DFT results

- Mg$_{3}$Y$_{3}$CuZnAl (P$\bar{6}$), Lu incorporated on the Y sublattice, 1 in every 9 substituted: optB86b-vdW (remark: doubtful: it includes the strain energy of another functional's geometry) ΔE$_{sub}$ 0.19 eV
- Ti$_{2}$AgAl$_{3}$ (R$\bar{3}$m), Sn incorporated on the Al sublattice, 1 in every 12 substituted: LDA average DOS within approximately ±0.4 eV of the Fermi level 0.876 states/eV per atom, total magnetization of the cell 0.002 Bohr magnetons, max. atomic spin moment m$_{s}$ 0.001 Bohr magnetons